Calculated properties

Crystal & Symmetry & Functional & Energy of mixing from GeSiN2O and TiSiN2O in the Cc structure [meV/atom] \\
\hline
TiGeSi2N4O2 & P1, #1 & DFT-PBE & 9.092 \\